{"compound": "Y9In3N2", "space_group": "P-3m1", "system": "lead on the indium site (Pb_In) (site 2 of 2), 1/6 substitution", "method": "BLYP", "remark": "doubtful: it includes the strain energy of another functional's geometry", "substitution energy E_sub [eV]": 0.1}
{"compound": "TiNi7", "space_group": "Fm-3m", "system": "neutral vacant titanium site (Va_Ti), supercell of 32 atoms", "method": "PBEsol+DMFT", "largest paramagnetic-state d-shell local moment at long times [μ_B]": 0.242, "largest equal-time local magnetic moment of any d shell [μ_B]": 1.617}
{"compound": "RaCa2As2", "space_group": "P-3m1", "method": "PET-MAD-S 1.6 (machine-learned potential)", "VRH shear modulus G [GPa]": 21.56, "polycrystalline Young's modulus (Hill) [GPa]": 54.67, "C11 [GPa]": 68.98, "C12 [GPa]": 29.16, "C13 [GPa]": 24.95, "C33 [GPa]": 58.58}
{"compound": "Ba3Sr", "system": "(001) film, about 14 Å thick ({110} on the underlying cubic axes), with Hg for the outermost Ba", "method": "PBEsol+D3", "density of states N(E) averaged over approximately E_F ± 0.2 eV [states/eV per atom]": 1.296}
{"compound": "HfTi5N5", "space_group": "C2/m", "system": "zirconium on the titanium site (Zr_Ti) (site 1 of 3), doped with 20% zirconium", "method": "hybrid DFT (HSE06)", "density of states N(E) averaged over approximately E_F ± 0.4 eV [states/eV per atom]": 0.329}
{"compound": "CoAl12(001) surface", "space_group": "Im-3", "system": "3.7 Å thick layer", "method": "DFT (LDA)", "remark": "doubtful: it includes the strain energy of another functional's geometry", "γ_surf [J m-2]": 1.2}
{"compound": "Ti2GaC", "space_group": "R-3m", "method": "DFT-PBEsol", "density of states N(E) averaged over approximately E_F ± 0.4 eV [states/eV per atom]": 0.402}
{"compound": "CaNiPN(100) surface", "space_group": "P4/nmm", "system": "10.9 Å thick layer", "method": "hybrid DFT (HSE06)", "calculated energy band gap [eV]": 0.0}
{"compound": "HfPd5In4", "space_group": "P4/mmm", "method": "DFT-PBEsol", "density of states N(E) averaged over approximately E_F ± 0.2 eV [states/eV per atom]": 0.361}
{"compound": "Li3VOF5", "space_group": "P1", "system": "neutral vacant lithium site (Va_Li) (site 2 of 3), supercell of 30 atoms", "method": "hybrid DFT (HSE06)", "calculated largest spacing between adjacent energy levels near the Fermi level [eV]": 1.938, "calculated E_LUMO − E_HOMO [eV]": 0.096, "net spin magnetisation per cell [μ_B]": 2, "maximum spin magnetic moment on a single atom [μ_B]": 0.802}
{"compound": "IrRh2Pt(110) surface", "space_group": "P4/mmm", "system": "5.7 Å thick layer", "method": "hybrid DFT (HSE06)", "work function φ [eV]": 5.3}
{"compound": "GeBiTe3", "space_group": "P-31m", "system": "sheet, 1 layer", "method": "rVV10", "directional harmonic mean hole mass ⟨1/m_h*⟩⁻¹ [m_0]": 0.761}